First-principles data

We ran HSE06 hybrid DFT on BaCu2O2 in I41/amd and found that its computed least direct gap is 2.61 eV, its density is 5.92 g/cm³ and its energy above competing phases is -51 meV/atom.
We ran r2SCAN meta-GGA on the La2GeSi2 (131) surface in Cmcm and found that its work function is 3.40 eV.
When Sr3Ge2Sb4 in P21/c is calculated with r2SCAN+rVV10, the shear modulus is 24 GPa and the Young's modulus is 60 GPa.
When the (111) surface of Cs2HgSbBr6 in Fm-3m is calculated with r2SCAN+rVV10, the ionization energy is 5.83 eV.